First-principles data

Cl2 Cu1 Se6 [P1̄] by DFT (r2SCAN) → bulk modulus B 13 GPa
Ga2 Li3 [R3̄m] by r²SCAN+rVV10 → bulk modulus B 43 GPa
Ca1 Pt1 [Cmcm] by DFT (r2SCAN) → bulk modulus B 66 GPa
Mn10 Pb3 Sn3 [P6̄2m] by DFT (r2SCAN) → bulk modulus B 46 GPa
Ag1 Sn1 Yb1 [P6̄m2] by r²SCAN+rVV10 → bulk modulus B 67 GPa
Al1 Zn4 [R3̄m] by DFT (r2SCAN) → bulk modulus B 88 GPa
Be2 P4 Si1 Sn1 [I4̄] by DFT (r2SCAN) → bulk modulus B 88 GPa
Ag3 Pd3 Sc2 [Pmmm] by DFT (r2SCAN) → bulk modulus B 126 GPa
Hg11 Mg4 S16 V1 [Fmm2] by r²SCAN+rVV10 → bulk modulus B 59 GPa
Ge3 Hf3 Ni1 [C2/m] by DFT (r2SCAN) → bulk modulus B 154 GPa
Cu2 Ga3 Mg1 [P4mm] by DFT (r2SCAN) → bulk modulus B 75 GPa
K3 O12 Ta4 [Im3̄m] by DFT (r2SCAN) → bulk modulus B 209 GPa
Ga1 O5 Sr1 Ta1 [C2/c] by DFT (r2SCAN) → bulk modulus B 119 GPa
Ir1 O4 Pd1 [P2/m] by DFT (r2SCAN) → bulk modulus B 198 GPa
alpha-NbPt₃ by r²SCAN+rVV10 → bulk modulus B 282 GPa
TaVC [P2/m] by DFT (r2SCAN) → bulk modulus B 249 GPa
Mg31ZrC48 [Cm] by DFT (r2SCAN) → bulk modulus B 118 GPa
Ga1 O2 Sb1 [P6₃/mmc] by DFT (r2SCAN) → bulk modulus B 150 GPa
S4 Sb1 Sc6 [Cmcm] by DFT (r2SCAN) → bulk modulus B 92 GPa
D03 Fe3Co [Fm-3m] by DFT (r2SCAN) → bulk modulus B 203 GPa
Cr3 N1 Ta3 [Fd3̄m] by DFT-PBEsol → bulk modulus B 282 GPa
Ag1 In1 Te3 Zn1 [Cm] by r²SCAN+rVV10 → bulk modulus B 47 GPa
Co15 Ge16 Mg16 Sn1 [I4̄2m] by DFT (r2SCAN) → bulk modulus B 87 GPa
Hf2 N3 Sc1 [P3̄m1] by r²SCAN+rVV10 → bulk modulus B 261 GPa